Simulation summary

ScNiCu (Cmcm), (100) surface, 5.9 Å film
functional: HSE06
remark: doubtful: it includes the strain energy of another functional's geometry
γ<sub>surf</sub>: 1.6 J/m²

(0 0 1) orthorhombic ScNiGa<sub>2</sub> surface (Cmcm), 12.8 Å film
functional: PBEsol
γ<sub>surf</sub>: 1.9 J/m²

hexagonal Mn (manganese metal) (P6<sub>3</sub>/mmc), (0001)-oriented surface, 4.0 Å film
functional: PBEsol
γ<sub>surf</sub>: 3.0 J/m²

(0 1 0) double perovskite Ca<sub>2</sub>FeOsO<sub>6</sub> surface, 5.5 Å film
functional: r²SCAN+rVV10
remark: doubtful: it includes the strain energy of another functional's geometry
γ<sub>surf</sub>: 1.6 J/m²

(10-10) hexagonal FeCoSi surface (P-62m), 10.1 Å film
functional: PBEsol
γ<sub>surf</sub>: 2.8 J/m²

(10-11) rhombohedral V<sub>7</sub>Co<sub>6</sub> surface (R-3m), 4.0 Å film
functional: LDA
remark: doubtful: it includes the strain energy of another functional's geometry
γ<sub>surf</sub>: 3.4 J/m²

(0 1 0) orthorhombic Ga<sub>2</sub>AlPAs<sub>2</sub> surface (Imm2), 4.0 Å film
functional: r2SCAN
γ<sub>surf</sub>: 0.7 J/m²

(0 0 1) monoclinic Hf<sub>4</sub>S surface (P2/c), 8.6 Å film
functional: rMS-RPBEl
remark: doubtful: it includes the strain energy of another functional's geometry
γ<sub>surf</sub>: 2.0 J/m²

(1 1 0) monoclinic V<sub>4</sub>Mo<sub>5</sub> surface (C2/m), 14.9 Å film
functional: r2SCAN
γ<sub>surf</sub>: 3.2 J/m²

NiAuSnSb (P3m1), (11-20) surface, 8.2 Å film
functional: HSE06
remark: doubtful: it includes the strain energy of another functional's geometry
γ<sub>surf</sub>: 0.9 J/m²

(10-10) hexagonal Ba<sub>2</sub>SrAu<sub>6</sub> surface (P6/mmm), 21.4 Å film
functional: r²SCAN+SOC
remark: doubtful: it includes the strain energy of another functional's geometry
γ<sub>surf</sub>: 0.7 J/m²

(1 0 0) tetragonal CaPt<sub>2</sub>GeSi surface (P4/nmm), 12.7 Å film
functional: PET-OMAD-S (machine-learned potential)
γ<sub>surf</sub>: 0.9 J/m²

(1 0 0) tetragonal CaCoSi surface (P4/nmm), 17.4 Å film
functional: r2SCAN
γ<sub>surf</sub>: 1.4 J/m²

NiAu2 (C2/m), (001) surface, 20.1 Å film
functional: r2SCAN
remark: doubtful: it includes the strain energy of another functional's geometry
γ<sub>surf</sub>: 1.0 J/m²

(1 0 0) tetragonal Ta<sub>4</sub>Ir surface (I4/m), 10.7 Å film
functional: PET-OMAD-S (machine-learned potential)
γ<sub>surf</sub>: 2.7 J/m²

(10-10) trigonal BaMgAu<sub>2</sub>Zn<sub>2</sub> surface (P-3m1), 15.6 Å film
functional: PBEsol
γ<sub>surf</sub>: 1.1 J/m²